We ran r2SCAN on Y on Nb's site in Nb2N (space group P-31m) (remark: not checked against measurements) and found that its heat of solution of yttrium (references: bulk Y and bulk Nb) is 0.48 eV.